Simulation summary

Compound, System, Functional, Remark, C_Q (e²qQ/h) of ¹⁷O [MHz]
a-InGaZnO4 cooled at a rate of 270 × 10¹² K/s, "O atom (bonded to 4 Zn; 2.83 Å from the defect) at an O vacancy holding one H (charge -1; as H on metal; the missing O was bonded to 1 In, 1 Ga and 2 Zn; nearest metals Ga at 1.9 Å, Zn at 2.1 Å, In at 2.3 Å, Ga at 2.4 Å and Zn at 2.5 Å)", LAK on r2SCAN geometries, "such values missed their lab check; a learned potential made the glass; metals trap two of the electrons, and in HSE06 such forms are almost never as stable as charge +1", -1.82